Calculated properties

crystal; system; theory; remark; result
monoclinic hafnium(IV) oxide; substitutional lutetium on the hafnium site adjacent to a missing oxygen atom (Lu_Hf–v_O), 3-fold Hf-coordinated O site, mean distance 2.08 Å, total magnetic moment 0 μB for q = +1 and 1 μB for q = 0, metastable configuration for q = 0; DD-r²SCAN; such values missed their lab check; "vertical emission energy if radiative (electron capture at charge +1) 0.83 eV; vertical photoionization energy (electron release from charge 0) 3.55 eV"
aluminium nitride (AlN); aluminum on the nitrogen site (Al_N), total magnetization (μB): 0 for q = +4, 1 for q = +3; HSE; "the same atoms are lower as another defect; one charge is never the lowest (negative U); an unsure charge correction; such energies were too low in their lab check"; "vertical emission energy if radiative (electron capture at charge +4) 1.92 eV; vertical photoionization energy (electron release from charge +3) 4.53 eV; vertical emission energy if radiative (hole capture at charge +3) 1.06 eV; vertical photoionization energy (hole release from charge +4) 3.67 eV"